HgIn2Se2 (P-6m2) / DFT-r2SCAN / crystallographic density Dx: 6.04 g cm⁻³ / E_compound − E_competing phases: 38 meV/atom / atomisation energy per atom: 2.57 eV atom⁻¹
Zr3SeS5 (Pnma) / r²SCAN+rVV10 / crystallographic density Dx: 4.05 g cm⁻³ / E_compound − E_competing phases: 14 meV/atom / atomisation energy per atom: 5.75 eV atom⁻¹
MgNb4Se8 (F-43m) / DFT-r2SCAN / crystallographic density Dx: 5.79 g cm⁻³ / E_compound − E_competing phases: 65 meV/atom / atomisation energy per atom: 4.71 eV atom⁻¹
C4Cr3Tc2 (R3m) / DFT-r2SCAN / crystallographic density Dx: 7.97 g cm⁻³ / E_compound − E_competing phases: 89 meV/atom / atomisation energy per atom: 5.88 eV atom⁻¹ / electronic density of states at the Fermi level N(EF): 0.45 per eV per atom
AlB2 (P6/mmm) / DFT-PBEsol / crystallographic density Dx: 3.18 g cm⁻³ / E_compound − E_competing phases: 2 meV/atom / electronic density of states at the Fermi level N(EF): 0.12 per eV per atom; vs experimental value: density 3.19 g/cm³ (298 K)
Al3InSb4 (P3m1) / r²SCAN+rVV10 / crystallographic density Dx: 4.65 g cm⁻³ / E_compound − E_competing phases: 20 meV/atom / atomisation energy per atom: 3.34 eV atom⁻¹
Sc2TiC3 (P-3m1) / DFT-r2SCAN / crystallographic density Dx: 4.07 g cm⁻³ / E_compound − E_competing phases: 227 meV/atom / atomisation energy per atom: 6.43 eV atom⁻¹ / electronic density of states at the Fermi level N(EF): 0.49 per eV per atom
CuO6Pt3 (Cmmm) / r²SCAN+U / crystallographic density Dx: 11.06 g cm⁻³ / E_compound − E_competing phases: -12 meV/atom / electronic density of states at the Fermi level N(EF): 0.16 per eV per atom
GeLiZn2 (F-43m) / DFT-r2SCAN / crystallographic density Dx: 5.78 g cm⁻³ / atomisation energy per atom: 2.13 eV atom⁻¹ / electronic density of states at the Fermi level N(EF): 0.275 per eV per atom
CaCo5O10 (P-1) / r²SCAN+U / crystallographic density Dx: 4.42 g cm⁻³ / E_compound − E_competing phases: 68 meV/atom
CsNi2P2 (I4/mmm) / DFT-r2SCAN / crystallographic density Dx: 4.95 g cm⁻³ / E_compound − E_competing phases: 38 meV/atom / atomisation energy per atom: 3.93 eV atom⁻¹ / electronic density of states at the Fermi level N(EF): 0.43 per eV per atom
BaPb2 (R-3m) / DFT-r2SCAN / crystallographic density Dx: 7.48 g cm⁻³ / E_compound − E_competing phases: 83 meV/atom / atomisation energy per atom: 3.12 eV atom⁻¹ / electronic density of states at the Fermi level N(EF): 0.11 per eV per atom
Fe2Ga3N5 (Cmc21) / DFT-r2SCAN / crystallographic density Dx: 5.69 g cm⁻³ / E_compound − E_competing phases: 65 meV/atom / atomisation energy per atom: 4.57 eV atom⁻¹
AlCu4Li2Si (P4/mmm) / DFT-r2SCAN / crystallographic density Dx: 5.60 g cm⁻³ / E_compound − E_competing phases: 27 meV/atom / atomisation energy per atom: 3.59 eV atom⁻¹ / electronic density of states at the Fermi level N(EF): 0.24 per eV per atom
C4Lu2ScTc (Immm) / DFT-r2SCAN / crystallographic density Dx: 8.98 g cm⁻³ / atomisation energy per atom: 6.67 eV atom⁻¹ / electronic density of states at the Fermi level N(EF): 0.21 per eV per atom
BNSb3 (P321) / DFT-PBEsol / crystallographic density Dx: 5.79 g cm⁻³ / electronic density of states at the Fermi level N(EF): 0.35 per eV per atom
AsNa2PrS2Se2 (P21) / r²SCAN+rVV10 / crystallographic density Dx: 4.13 g cm⁻³
HfN3ScTi (P3m1) / DFT-r2SCAN / crystallographic density Dx: 8.02 g cm⁻³ / E_compound − E_competing phases: 35 meV/atom / atomisation energy per atom: 6.93 eV atom⁻¹ / electronic density of states at the Fermi level N(EF): 0.31 per eV per atom
CaMo6S8 (P-1) / DFT-r2SCAN / crystallographic density Dx: 5.14 g cm⁻³ / atomisation energy per atom: 5.00 eV atom⁻¹ / electronic density of states at the Fermi level N(EF): 0.342 per eV per atom
Al8Ba15Bi8O48Sr (F-43m) / r²SCANh / crystallographic density Dx: 7.54 g cm⁻³ / E_compound − E_competing phases: 34 meV/atom
CsGa11Sb12 (C2) / r²SCAN+rVV10 / crystallographic density Dx: 5.47 g cm⁻³ / E_compound − E_competing phases: 10 meV/atom / atomisation energy per atom: 3.05 eV atom⁻¹
AlO5SiTi (Pnma) / r²SCAN+U / crystallographic density Dx: 3.29 g cm⁻³ / E_compound − E_competing phases: 26 meV/atom
As8HgMg (C2221) / DFT-r2SCAN / crystallographic density Dx: 5.64 g cm⁻³ / E_compound − E_competing phases: 38 meV/atom / atomisation energy per atom: 2.63 eV atom⁻¹
Al6Ba3O16Si2 (P1) / DFT-r2SCAN / crystallographic density Dx: 3.60 g cm⁻³ / E_compound − E_competing phases: 40 meV/atom / atomisation energy per atom: 6.31 eV atom⁻¹
Ba4Al6O13 (I-43m) / DFT-r2SCAN / crystallographic density Dx: 3.77 g cm⁻³ / E_compound − E_competing phases: 27 meV/atom / atomisation energy per atom: 6.16 eV atom⁻¹
SrCaSb2S4F2 (P21) / r²SCAN+rVV10 / crystallographic density Dx: 4.05 g cm⁻³ / E_compound − E_competing phases: 6 meV/atom / atomisation energy per atom: 4.35 eV atom⁻¹
Cd5Cs2Se8Sn (C2/c) / DFT-r2SCAN / crystallographic density Dx: 4.99 g cm⁻³ / E_compound − E_competing phases: -4 meV/atom / atomisation energy per atom: 2.79 eV atom⁻¹
As2BaO6 (C2) / r²SCAN+rVV10 / crystallographic density Dx: 4.86 g cm⁻³ / E_compound − E_competing phases: 114 meV/atom / atomisation energy per atom: 4.69 eV atom⁻¹
KPd2Te2 (I4/mmm) / DFT-PBEsol / crystallographic density Dx: 6.75 g cm⁻³ / E_compound − E_competing phases: 84 meV/atom / electronic density of states at the Fermi level N(EF): 0.55 per eV per atom
AgPb2Mg2V3O12 (I41/acd) / r²SCAN+U / crystallographic density Dx: 5.86 g cm⁻³ / E_compound − E_competing phases: -1 meV/atom
MgO6SiW (P312) / DFT-r2SCAN / crystallographic density Dx: 6.57 g cm⁻³ / E_compound − E_competing phases: 193 meV/atom / atomisation energy per atom: 6.07 eV atom⁻¹
NNbZr (P4/nmm) / DFT-r2SCAN / crystallographic density Dx: 7.72 g cm⁻³ / E_compound − E_competing phases: 20 meV/atom / atomisation energy per atom: 6.92 eV atom⁻¹ / electronic density of states at the Fermi level N(EF): 0.64 per eV per atom